DFT results

r2SCAN gives the (101̄1) Y₂Mg₁₇ surface [R3̄m] (2 Mg termination above Y, 2 Mg, Mg and Mg) a vacuum work function of 3.61 eV.
r2SCAN predicts that the (1 1 0) spinel CuV₂S₄ surface (S termination above V) has a vacuum work function of 5.63 eV.
r2SCAN predicts that the (110) surface of MnRhSb [F-43m] (ending in MnRhSb over MnRhSb) has a vacuum work function of 4.41 eV.
r2SCAN predicts that the (103) surface of Sc3SiS2 [Immm] (ending in Sc3SiS2 over Sc3SiS2) has a vacuum work function of 3.42 eV.
r2SCAN gives the (1 1 0) TbCu₄Al₈ surface [I4/mmm] (TbCu₂ termination above 2 Al) a vacuum work function of 3.38 eV.
r2SCAN gives the (100) surface of YMgCu4 [F-43m] (ending in 2 Cu over Mg) a vacuum work function of 3.87 eV.
r²SCAN+rVV10 predicts that the (0 0 1) Ba₃Ge₂N₂ surface [P2₁/m] (BaGe termination above BaGe) has a vacuum work function of 2.80 eV.
r2SCAN predicts that the (101̄0) CaAuP surface [P6₃/mmc] (half a plane of Ca termination above AuP) has a vacuum work function of 2.11 eV.
r2SCAN predicts that the (0 0 1) La₄NiSn₈ surface [Pmm2] (La termination above Sn and Sn) has a vacuum work function of 2.18 eV.
r2SCAN gives the (10-11) surface of Y8SiAs4S3 [R-3m] (ending in half a plane of Y over As2S2) a vacuum work function of 2.90 eV.
r²SCAN+rVV10 gives the (0001) Sn₃IrS₈ surface [R3̄m] (S termination above 3 S) a vacuum work function of 6.63 eV.
r2SCAN predicts that the (1 0 1) Ni₃Pt surface [I4/mmm] (Ni termination above Pt) has a vacuum work function of 4.66 eV.
r2SCAN predicts that the (0 0 1) Al₂Ti₇O₁₅ surface [C2/m] (half a plane of O termination above 2 O) has a vacuum work function of 3.62 eV.
r2SCAN gives the (100) surface of half-Heusler TiIrSb [F-43m] (ending in half a plane of Ir over TiSb) a vacuum work function of 3.97 eV.
r2SCAN predicts that the (001) surface of Sc5SeS5 [C2/m] (ending in S over Sc, S and Sc) has a vacuum work function of 4.74 eV.
r2SCAN gives the (0 0 1) BaCr₂As₂ surface [I4/mmm] (half a plane of Ba termination above As) a vacuum work function of 1.40 eV.
r2SCAN predicts that the (10-10) surface of Rh2Al5 [P63/mmc] (ending in Al over 2 Rh) has a vacuum work function of 4.34 eV.
r²SCAN+rVV10 gives the (100) surface of Ca2ScHfBi4 [P2/m] (ending in Bi over CaSc) a vacuum work function of 4.95 eV.
r2SCAN predicts that the (101̄1) Gd₅Fe₂B₆ surface [R3̄m] (half a plane of B termination above Gd, Gd, 2 B and Fe) has a vacuum work function of 2.71 eV.
r2SCAN predicts that the (1 1 0) Ti₃Pd₅ surface [P4/mmm] (Ti₃Pd₅ termination above Ti₃Pd₅) has a vacuum work function of 4.34 eV.
r2SCAN gives the (101̄0) 1H-CaAlSi surface (Al termination above Si) a vacuum work function of 4.45 eV.
r2SCAN predicts that the (2 0 5̄) Li₈Bi₂PdO₁₀ surface [C2/m] (Li₈Bi₂PdO₁₀ termination above Li₈Bi₂PdO₁₀) has a vacuum work function of 5.12 eV.
r²SCAN+rVV10 gives the (1 1 0) Ag₂ZnGeTe₄ surface [I4̄] (AgGeTe₂ termination above Te) a vacuum work function of 4.89 eV.
r2SCAN predicts that the (103) surface of Ba3Sc2Cr2As2O5 [I4/mmm] (ending in O (out of CrO2) over Sc and O) has a vacuum work function of 2.78 eV.